Within PBEsol ΔSCF on r2SCAN+rVV10 geometries, a surface Hf atom (bonded to 6 O, and to C of the adsorbate; 1.4 Å below the adsorbate-free surface's top heavy atom) beside intact adsorbed Pt(MeCp)Me3 on bare monoclinic HfO2(-111) (coverage 0.76 per nm²) (remark: its lab check passed, but had no case like this; less sure for a transition metal in a compound) is found to have a core-level Hf 4f7/2 binding-energy shift (relative to the substrate's own line) of 0.06 eV.

Within transition-state theory on HSE06-D3(BJ)//r2SCAN+rVV10 with a CCSD(T) cluster correction, the etch step (*O)SiF2(CH3) + HF(g) + H2O(g) → *OH + H2O(g) + SiF3(CH3)(g) (HF breaking the last Si-O back bond, with H2O as the proton's relay) on α-cristobalite SiO2(101) surface with 4.9 single silanols/nm² (1.63 nm² supercell) (remark: r2SCAN+rVV10 missed its lab check on barriers; the products lie above the transition state) is found to have a log10 of the rate constant of crossing the barrier in s⁻¹ (from the adsorbed state, 25 °C) of -5.1, a log10 of the rate constant of crossing the barrier in s⁻¹ (from the adsorbed state, 250 °C) of 2.4 and a log10 of the rate constant of crossing the barrier in s⁻¹ (from the adsorbed state, 600 °C) of 6.3.

H2O(ads) → OH(ads) + H(ads) on the Ir(100) surface was studied in RPBE//rev-vdW-DF2 (remark: not checked against measurements), where its reaction energy (each species adsorbed separately) equals -0.27 eV.

Within r2SCAN, an additional Ni atom in BPSG containing three B and two P atoms for every 14 Si atoms (average of the lowest-energy sites of the cells) (remark: not checked against measurements; the glass is a bond-switching model) is found to have a transition level above valence band (+2/+1) of 1.40 eV, a transition level above valence band (+1/0) of 3.84 eV and a transition level above valence band (0/-1) of 3.96 eV.

the reaction Ru(hfac)2(CO)2* → Ru(hfac)(CO)2* + hfac* on Ru(0001) precovered with 3.8 CO per nm² (1.59 nm² cell, hfac: hexafluoroacetylacetonate) was studied in harmonic transition-state theory on optB88-vdW//rev-vdW-DF2 (remark: the same calculation in rev-vdW-DF2 missed its lab check on clean surfaces' barriers; a lower path may have been missed; DFT didn't follow the whole path; an earlier saddle may be higher; may be too fast, as any rise to the separated fragments isn't counted), where its log10 of the forward rate constant in s⁻¹ (200 °C) equals 8.1, its log10 of the forward rate constant in s⁻¹ (300 °C) equals 9.2, its log10 of the forward rate constant in s⁻¹ (400 °C) equals 9.9 and its log10 of the reaction probability per collision from the gas (300 °C, if the layer doesn't block it) equals 0.0.

Within PBEsol ΔSCF on r2SCAN+rVV10 geometries, a surface Al atom (bonded to 3 O, and to Cl of the adsorbate; 0.3 Å above the adsorbate-free surface's top heavy atom; one of 3 alike) beside intact adsorbed InCl3 on clean α-Al2O3(0001) slab (0.73 nm⁻² coverage) (remark: its lab check passed, but had no case like this) is found to have a core-level Al 2p3/2 binding-energy shift (relative to the substrate's own line) of 0.45 eV.